DFT results

When a Zn atom (bonded to 5 O; to 4 O without the defect; 2.76 Å from the defect) at interstitial H (charge +1; as a hydroxyl; nearest metals Ga at 2.3 Å, Zn at 2.6 Å, Zn at 2.8 Å, Ga at 3.3 Å and In at 3.5 Å) in low-density a-InGaZnO₄ model with ρ = 5.24 g·cm⁻³ is calculated with HSE06 on r2SCAN geometries (remark: such values missed their lab check; a learned potential made the glass), the ⁶⁷Zn NQCC (C_Q) is 9.0 MHz.
We ran LAK on r2SCAN geometries on a Zn atom (bonded to 3 O and 1 H; to 4 O without the defect; 1.72 Å from the defect) at an O vacancy holding one H (charge +1; as H on metal; the missing O was bonded to 1 In, 1 Ga and 2 Zn; nearest metals Zn at 1.9 Å, Zn at 1.9 Å, In at 2.3 Å, Ga at 2.9 Å and Ga at 3.6 Å) in a-In–Ga–Zn–O with cation ratio In:Ga:Zn = 1:1:2 (remark: such values missed their lab check; a learned potential made the glass) and found that its ⁶⁷Zn NQCC (C_Q) is -9.3 MHz.
We ran r2SCAN with semicore states on a Zn atom (bonded to 4 O at 1.96 to 2.02 Å) in a-In–Ga–Zn–O with cation ratio In:Ga:Zn = 3:1:2 (defect-free, quenched sample 5) (remark: such values missed their lab check; a learned potential made the glass) and found that its ⁶⁷Zn NQCC (C_Q) is 33.4 MHz.
We ran DFT-r2SCAN on a Zn atom (bonded to 4 O; to 6 O without the defect; 3.44 Å from the defect) at an O vacancy holding one H (charge -1; as H on metal; the missing O was bonded to 2 In, 1 Ga and 1 Zn; nearest metals In at 2.0 Å, Zn at 2.0 Å, Ga at 2.5 Å, In at 2.6 Å and Zn at 3.1 Å) in a-In–Ga–Zn–O with cation ratio In:Ga:Zn = 1:3:6 (remark: such values missed their lab check; a learned potential made the glass; the structure isn't a minimum in HSE06; metals trap two of the electrons, and in HSE06 such forms are almost never as stable as charge +1; includes a lasting rearrangement of the glass) and found that its ⁶⁷Zn NQCC (C_Q) is -17.0 MHz and its ηQ is 0.65.